With HSE, we obtain for Ag2AlF6Na (Fm-3m) (at 1.5 GPa) an average electron effective mass of 0.51 m₀.